Computed values

## InAl₃P₄ (No. 215), La-on-Al substitution, ordered alloy, under the most favorable growth conditions for the defect, Δμ_La = -3.45 eV and Δμ_Al = -1.32 eV relative to the elemental phases
r2SCAN with HSE06 band edges results
remark: not converged with the cell's size; not checked against measurements
defect formation energy of the +1 charge state for EF at the valence band edge: 2.15 eV
defect formation energy of the 0 charge state for EF at the valence band edge: 2.37 eV
formation energy with the Fermi level at midgap: 2.37 eV

## reaction Pt(CH3)2(cod)(g) + 45/2 O3(g) → Pt(s) + 10 CO2(g) + 13/2 H2(g) + 45/2 O2(g) + 5/2 H2O(g), cod: 1,5-cyclooctadiene
r2SCAN+rVV10//rev-vdW-DF2 results
remark: this method missed its lab check, putting depositions too far uphill
E_elec(products) − E_elec(reactants): -84.29 eV
reaction free energy at 200 °C with each gas at 1 bar: -96.94 eV
reaction free energy at 300 °C with each gas at 1 bar: -99.42 eV
reaction free energy at 400 °C with each gas at 1 bar: -101.86 eV

## H-covered InN(0001), reaction AlCl3(g) + H* → AlCl2* + HCl(g) (exchange with a surface group; the molecule's Cl atom bonds to the surface group's H atom, and the rest of the molecule stays on the surface) at a surface In atom, H on three top atoms in four, 1.30 nm² cell
transition-state theory on rev-vdW-DF2//r2SCAN+rVV10 results
remark: not checked against measurements
log10 of the gas-surface reaction rate in s⁻¹ per free site at a reactant gas pressure of 1 Torr and 400 °C: 0.0
log10 of the gas-surface reaction rate in s⁻¹ per free site at a reactant gas pressure of 1 Torr and 550 °C: 0.3
log10 of the gas-surface reaction rate in s⁻¹ per free site at a reactant gas pressure of 1 Torr and 700 °C: 0.5
log10(k/s⁻¹) from the adsorbed state at 400 °C: 1.2
log10(k/s⁻¹) from the adsorbed state at 550 °C: 3.3
log10(k/s⁻¹) from the adsorbed state at 700 °C: 4.8

## SnF4(001), reaction Sn(NMe2)3* + F* → Sn vacancy + SnF(NMe2)3(g) at a top Sn atom (originally bonded to 6 F), 1.65 nm² cell
rev-vdW-DF2//r2SCAN+rVV10 results
remark: not checked against measurements; a state may be metastable
desorption energy (E_des) of the etch product: 3.98 eV